Calculated properties

Crystal & Space group & Case & Theory & Remark & Result \\
\hline
reaction IrCl(CO)3* → IrCl(CO)2* + CO* on Si-terminated IrSi(011) (axes b < a < c) precovered with 19.1 Ir per nm² & - & 1.57 nm² of surface per periodic cell & harmonic transition-state theory on r²SCAN+rVV10//rev-vdW-DF2 & the same calculation in rev-vdW-DF2 missed its lab check on clean surfaces' barriers; may be too fast, as any rise to the separated fragments isn't counted & log₁₀ of the surface reaction probability per collision from the gas phase at 300 °C 0.0 \\
CH$_{3}$CHO* → CH$_{3}$CO* + H* step on the (001) face of Al/Cu-terminated η2-CuAl, indexed with b < c < a & - & - & rev-vdW-DF2 & not checked against measurements & Δ$_{r}$E for separately adsorbed species 0.47 eV \\
gas-phase formation of SnH$_{3}$Cl and AlH$_{2}$Cl from SnH$_{2}$Cl$_{2}$ and AlH$_{3}$ via ligand exchange & - & - & r²SCAN-D4//ωB97X-D3(BJ) & not checked against measurements & Δ$_{r}$H(298 K) -81.4 kJ/mol \\
wurtzite GaN with Zn on 25% of the cation sites and Sn on 25% of the cation sites & - & stress-free, one quasi-random Ga24Zn12Sn12N48 cell, uniform polarization reversal through the layered hexagonal structure & r²SCAN+rVV10 & not checked against measurements & polarisation switching barrier 348.5 meV per formula unit; ΔE between final and initial polarization states, E$_{final}$ − E$_{initial}$, with dopants kept on their original sites 0.8 meV per formula unit; ferroelectric polarization P$_{s}$ along c, half of the total reversal 2P_s 125.8 μC/cm2 \\
atomic I adsorbed on Ru/Si-terminated CsCl-type RuSi(110) precovered with 12.3 O per nm² & - & 0.97 nm² cell & rev-vdW-DF2 & the surface itself rearranges; the layer rearranges into a lower form than its reference; the layer has a lower arrangement that the search missed; the search may have missed a lower arrangement of the layer; may include a further rebuilding of the surface & closest I(ads)–Si(surf) contact 2.92 Å; closest I(ads)–Ru(surf) contact 2.94 Å \\
GaN & P63mc & recoiling N atom, wurtzite structure, bonded to 4 Ga, 192-atom cell at 0 K, kicked along [0.11 0.08 -0.19 -1], 10° from pointing at a bonded neighbour, on a line that passes 0.3 Å from the Ga atom 1.9 Å ahead & r²SCAN molecular dynamics & not checked against measurements & minimum recoil energy to leave any persistent lattice defect 31.1 eV; displacement threshold T$_{d}$ for generating any Frenkel pair 31.1 eV \\
single Ge adatom on bare W-terminated WC(0001) & - & - & RPBE & not checked against measurements & atomic adsorption energy with respect to the isolated atom (negative means binding) -3.963 eV \\
bare (110) face of Mo & - & one impact of a neutral 25 eV Ar atom, incident perpendicular to a 0 K slab, targeted 0.1 Å from the uppermost Mo atom, undeflected path passing 0.10 Å from a top Mo atom and 1.47 Å from one 2.1 Å below the top, depths positive below and negative above the uppermost host atom & r²SCAN molecular dynamics & one trajectory, not a mean & slab KE at t = 1.2 fs 0.00 eV; slab KE at t = 7.1 fs 0.00 eV; slab KE at t = 13 fs 0.00 eV; slab KE at t = 19 fs 0.00 eV; slab KE at t = 25.5 fs 0.81 eV; slab KE at t = 28.5 fs 4.41 eV \\
cubic Y2O3 & Ia-3 & Zn on Y's site, charge 0, spin 1/2, on the Y site with 6 O at a mean 2.28 Å, about C1 symmetry, nucleus: O with 3 Y at 2.26 to 2.37 Å, with the most spin & r²SCAN on HSE06 geometries & a lower, rearranged state exists; in a test radical the isotropic part was over 25% off the all-electron value & ¹⁷O A$_{iso}$ -84.7 MHz; axial component of the ¹⁷O hyperfine tensor, (A∥ − A$_{iso}$)/2 -110 MHz \\
Ruddlesden-Popper Sr4Ti3O10 with 2 Ba for Sr in 2 formula units & - & lowest arrangement found, stress-free, space group I4mm, the ideal Ruddlesden-Popper cell's axes a ≤ b & LDA & not checked against measurements & lattice constant a 3.880 Å; b-axis lattice constant 3.880 Å; c-axis lattice constant 27.894 Å; volume per f.u. 209.94 Å3; mean octahedron–anion–octahedron bond angle 178.8 degrees \\
amorphous In-Ga-Zn-O (In:Ga:Zn = 1:1:4) & - & O atom (bonded to 1 In, 1 Ga and 1 Zn; 2.59 Å from the defect) at interstitial H (charge -1; as H on metal; nearest metals In at 1.8 Å, In at 2.1 Å, Zn at 2.2 Å, Zn at 2.4 Å and Zn at 3.2 Å) & r²SCAN & not checked against measurements; a learned potential made the glass; usually not the lowest form at this charge; without the cell's charged background, about 0.2 eV higher per unit of positive charge; with the core hole its sign may differ & O 1s binding energy shift without final-state effects, relative to the O average in the defect-free film -0.05 eV; initial-state contribution to the O 1s binding energy shift, referenced to the same atom with no defect present -0.27 eV \\
bare W(110) & - & C atom (in CO; bonded to O, and to 3 W of the surface) of reacted COS (split into CO (on W) and S (on W)), coverage 0.88 per nm² & RPBE ΔSCF on r²SCAN+rVV10 geometries & not checked against measurements; other products may be lower & C 1s CLS with the bare substrate's work function added, vs. gaseous COS (C site bonded to O and S) -5.73 eV \\
α-quartz SiO2 & P3221 & interstitial Na, charge +1, C1 but nearly C2 symmetry & RPBE at r²SCAN's lattice & - & average distance between the defect Na atom and 2 neighboring O atoms 2.175 Å \\
LaCl$_{3}$(10$\bar{1}$0) & - & reaction La* + 3 Cl* + 2 HNMe2(g) → La vacancy + LaCl(NMe2)2(g) + 2 HCl(g) at a top La atom (originally bonded to 8 Cl), simulation cell with a 1.96 nm² cross-section parallel to the surface & rev-vdW-DF2//r²SCAN+rVV10 & r2SCAN+rVV10 missed its lab check on which materials etch & overall reaction energy per atom removed 7.07 eV \\
Ru at an Ti site in a-TiSi & - & avg. over sites & PBEsol on r²SCAN geometries & not checked against measurements; a learned potential made the glass; some hops differ from the host atom's; sites were chosen for an easy hop of the host's atom & impurity–vacancy binding energy with a neighboring V_Ti (positive values mean attraction) -0.33 eV; vacancy-hop activation energy relative to Ti self-diffusion (migration barrier difference minus binding energy) 0.24 eV \\
amorphous In-Ga-Zn-O (In:Ga:Zn = 10:1:1) & - & In atom (bonded to 6 O; to 5 O without the defect; 3.83 Å from the defect) at an O vacancy (charge +2; the missing O was bonded to 2 In and 1 Ga; nearest metals Ga at 2.1 Å, In at 2.4 Å, In at 2.4 Å, Zn at 2.9 Å and In at 3.5 Å) & r²SCAN & not checked against measurements; a learned potential made the glass; without the cell's charged background, about 0.2 eV higher per unit of positive charge; with the core hole its sign may differ & In 1s binding energy shift without final-state effects, relative to the In average in the defect-free film -0.27 eV; initial-state contribution to the In 1s binding energy shift, referenced to the same atom with no defect present -0.48 eV \\